BaRh (Cmcm)
functional: DFT (r2SCAN)
mean Bader charge (Ba): 1.12 e
mean Bader charge (Rh): -1.12 e

Sr4In3Si (#25)
functional: DFT (r2SCAN)
mean Bader charge (Sr): 1.33 e
mean Bader charge (In): -1.22 e
mean Bader charge (Si): -1.65 e

Th6Mn23-type Lu6Fe23 (#225)
functional: DFT (r2SCAN)
mean Bader charge (Lu): 1.38 e
mean Bader charge (Fe): -0.36 e

LiPrO2 (#14)
functional: DFT (r2SCAN)
mean Bader charge (Li): 0.88 e
mean Bader charge (Pr): 2.13 e
mean Bader charge (O): -1.50 e

C4H4BrCuO4PS (#14)
functional: r2SCAN+rVV10
mean Bader charge (Br): -0.09 e

CaLa2Pd4As4 (Pmmm)
functional: DFT (r2SCAN)
mean Bader charge (Ca): 1.45 e
mean Bader charge (La): 1.63 e
mean Bader charge (Pd): -0.51 e
mean Bader charge (As): -0.66 e

K2SrSn4 (#15)
functional: DFT (r2SCAN)
mean Bader charge (K): 0.73 e
mean Bader charge (Sr): 1.42 e
mean Bader charge (Sn): -0.72 e

Mg7Zr (P-6m2)
functional: DFT (r2SCAN)
mean Bader charge (Mg): 0.79 e
mean Bader charge (Zr): -4.92 e

Sc3Al (#194)
functional: DFT (r2SCAN)
mean Bader charge (Sc): 0.99 e
mean Bader charge (Al): -2.49 e

Y3Zn9Al2 (#71)
functional: DFT (r2SCAN)
mean Bader charge (Y): 1.63 e
mean Bader charge (Zn): -0.66 e
mean Bader charge (Al): 0.54 e

PrPdCd (#189)
functional: DFT (r2SCAN)
mean Bader charge (Pr): 1.46 e
mean Bader charge (Pd): -1.21 e
mean Bader charge (Cd): -0.25 e

Ba4In3Ge (#25)
functional: DFT (r2SCAN)
mean Bader charge (Ba): 1.17 e
mean Bader charge (In): -1.06 e
mean Bader charge (Ge): -1.51 e